{"formula": "cubic Ru2MnSi", "sg": "Fm-3m", "case": "constrained to the MnCo2Si lattice", "xc": "PBE", "DOS within ~0.2 eV of EF [states/eV per atom]": 0.519, "average Fermi velocity [10⁵ m/s]": 3.514, "spin polarization P close to the Fermi level [%]": 81.18, "largest on-site spin moment [μB]": 2.526}
{"formula": "CuInSn2O6", "sg": "Amm2", "xc": "PBEsol", "DOS within ~0.2 eV of EF [states/eV per atom]": 0.317, "spin polarization P close to the Fermi level [%]": -70.90, "largest on-site spin moment [μB]": 0.129}